{"compound": "AlZr₃Ti₅WO₂₀", "space_group": "P1", "method": "DD-r²SCANH with spin-orbit coupling", "bandgap difference (lowest direct − fundamental, DD-r2SCANH) [eV]": 0.08}
{"compound": "LuNb₄O₈", "space_group": "P6̄m2", "method": "r²SCAN", "net spin moment [μB/atom]": 0.00}